First-principles data

r2SCAN+D3(BJ) gives TiMo3S6Te2 (P3m1) (on the lattice of ZrMo3S6Te2) an electronic density of states near the Fermi level (within about 0.4 eV) of 0.228 states/eV per atom, a spin polarisation of the electronic states near the Fermi level of 8.08 % and a maximum atom-resolved spin moment of 0.082 μ_B. HSE06 gives body-centered cubic Li an electronic density of states near the Fermi level (within about 0.4 eV) of 0.410 states/eV per atom. r2SCAN predicts that PbSn2Au3 (R32, No. 155) has an electronic density of states near the Fermi level (within about 0.4 eV) of 0.345 states/eV per atom. HSE06 gives IrCoLa2Ge2 (P-4m2, No. 115) an electronic density of states near the Fermi level (within about 0.4 eV) of 0.493 states/eV per atom, a spin polarisation of the electronic states near the Fermi level of 12.91 % and a maximum atom-resolved spin moment of 1.780 μ_B. r2SCAN+D3(BJ) predicts that ordered Hf0.5Ti2.5WZn2 (I4/mmm, No. 139) has an electronic density of states near the Fermi level (within about 0.4 eV) of 0.791 states/eV per atom. SG4 gives ZnGePSb (Cm, No. 8) an electronic density of states near the Fermi level (within about 0.4 eV) of 0.082 states/eV per atom. mBEEF predicts that Ru3CrTa4N4 (I4mm, No. 107) has an electronic density of states near the Fermi level (within about 0.4 eV) of 0.573 states/eV per atom and a TaCrN–TaRuN mixing energy (P4/nmm endmembers as reference) of 18.11 meV per atom. HSE06 gives ZrPt6Si4 (P-6m2) (on the lattice of ZrNi6Si4) (remark: doubtful: the average over energy may be far from the value at the Fermi level itself, and can even change the other way) an electronic density of states near the Fermi level (within about 0.4 eV) of 0.239 states/eV per atom. PBEsol predicts that Hf2SnSe5Te (Cm) has an electronic density of states near the Fermi level (within about 0.4 eV) of 0.209 states/eV per atom. HISS gives MoNbHf4C6 (C2/m, No. 12) an electronic density of states near the Fermi level (within about 0.4 eV) of 0.193 states/eV per atom. rVV10 gives TiSn3Se8 (P2/m) (+2.4% uniaxial strain along [100]) an electronic density of states near the Fermi level (within about 0.4 eV) of 0.368 states/eV per atom, a total energy per atom referenced to zero strain of 3.492 meV per atom and a uniaxial stress (tension positive) of 1.794 GPa. OFR2 gives Sn2Ge5C (Cmm2, No. 35) an electronic density of states near the Fermi level (within about 0.4 eV) of 0.153 states/eV per atom. r2SCAN predicts that V2ZrO (Cmmm, No. 65) has an electronic density of states near the Fermi level (within about 0.4 eV) of 0.752 states/eV per atom, a spin polarisation of the electronic states near the Fermi level of 12.99 % and a maximum atom-resolved spin moment of 0.518 μ_B. SOGGA predicts that Al3Au6Nb2Ta (Cmmm, No. 65) has an electronic density of states near the Fermi level (within about 0.4 eV) of 0.481 states/eV per atom. LDA predicts that ordered YTe0.75Se1.25 (Fmm2, No. 42) has an electronic density of states near the Fermi level (within about 0.4 eV) of 0.176 states/eV per atom. SCAN predicts that Pt3MoSe2Te6 (P3m1) has an electronic density of states near the Fermi level (within about 0.4 eV) of 0.446 states/eV per atom.